Crystal & Case & Theory & Remark & E$_B$(Ni 2p3/2) − E$_B$(substrate Ni 2p3/2) [eV] \\
\hline
clean NiSi(010) (Pnma setting, b the shortest axis) & surface Ni atom (bonded to 4 Si, and to Cl of the adsorbate; 0.2 Å above the adsorbate-free surface's top heavy atom) beside reacted WCl6 (split into Cl4W (on Ni and Si) and 2 × Cl (on Si)), coverage 0.89 per nm² & PBEsol ΔSCF on r2SCAN+rVV10 geometries & its lab check passed, but had no case like this; the thin slab distorts; the surface is metastable, as it has a lower form; other products may be lower & -0.79 \\